Computed values

Formula  Space group  Functional  E_f [eV per atom]
CuScSeTe  R3m  r²SCAN  -0.93
Al7 Cu6 Pd1  P2/m  r²SCAN  -0.30